transition-state theory on optB88-vdW//r2SCAN+rVV10 gives the reaction APTES → Si(OEt)2(C3H8N)* + OEt* (APTES = (3-aminopropyl)triethoxysilane) on bare TiN(100) (1.16 nm² cell, gas at 10 Pa) (remark: r2SCAN+rVV10 missed its lab check on sticking probabilities; crowded by its periodic images; the product is barely a minimum) a common logarithm of the rate coefficient for the reverse process (per second) at 250 °C of 11.9.

transition-state theory on rev-vdW-DF2//r2SCAN+rVV10 gives the reaction SiMe2(NMe2)2 → C6H17N2Si* + H* (by C-H scission; SiMe2(NMe2)2 = bis(dimethylamino)dimethylsilane) on clean Mo(110) (1.12 nm² cell, gas at 10 Pa) (remark: this method missed its lab check on sticking probabilities; with estimated vibrations) a common logarithm of the rate coefficient for the reverse process (per second) at 250 °C of 1.6 and a log10 of the probability of reaction per gas-surface collision at 250 °C of 0.0.

transition-state theory on rev-vdW-DF2//r2SCAN+rVV10 predicts that the reaction [C2H3O2]* + MoCl5 → Cl* + [C2H3O2]MoCl4* at a full inhibitor layer of acetic acid (bound by AcOH → C2H3O2* + ½ H2; 7.4 per nm²) on clean W(110) (1.48 nm² cell, gas at 10 Pa) (remark: not checked against measurements; each molecule is taken to wait as the bound ion; with estimated vibrations) has a common logarithm of the rate coefficient for the reverse process (per second) at 400 °C of -0.8.

transition-state theory on optB88-vdW//r2SCAN+rVV10 gives the reaction HfCl4 → HfCl3* + Cl* at a full inhibitor layer of butanoic acid (bound by nPrCOOH → C4H7O2* + ½ H2; 6.3 per nm²), less one molecule per cell, on bare Ru(0001) (1.57 nm² cell, gas at 10 Pa) (remark: not checked against measurements; from a constrained structure, not a true saddle; includes a rearrangement of the surface; the inhibitors move aside, over an unknown barrier; the top may be a constrained point on the way into the layer; with estimated vibrations) a common logarithm of the rate coefficient for the reverse process (per second) at 250 °C of -6.5.